Calculated properties

crystal  case  method  remark  result
amorphous In-Ga-Zn oxide (In:Ga:Zn = 4:1:1)  O atom (bonded to 3 In and 1 Zn; 3.12 Å from the defect) at interstitial H (charge -1; as H on metal; nearest metals In at 1.8 Å, In at 2.0 Å, In at 2.9 Å, In at 3.0 Å and Ga at 3.0 Å)  r²SCAN  not checked against measurements; a learned potential made the glass; usually not the lowest form at this charge; without the cell's charged background, about 0.2 eV higher per unit of positive charge; with the core hole its sign may differ  initial-state chemical shift of the O 1s binding energy from its mean in the defect-free film -0.23 eV; defect-induced initial-state shift in the O 1s binding energy of the same atom 0.05 eV
TiN(111) slab capped by a complete O plane in place of the next N plane, with one O–H bond per three capping O atoms  C atom (bonded to 3 F and C; one of 2 alike) of intact adsorbed hexafluoroacetylacetone (enol), adsorption density 1.08 nm⁻²  PBEsol ΔSCF on r2SCAN+rVV10 geometries  not checked against measurements; an idealized termination; a bond of the surface opens  core-level C 1s binding-energy shift (relative to C bonded to 3 F and C in gaseous Hhfac, 1.32, 1.34, 1.35 and 1.54 Å from its heavy neighbours, after adding the adsorbate-free surface's work function) -3.37 eV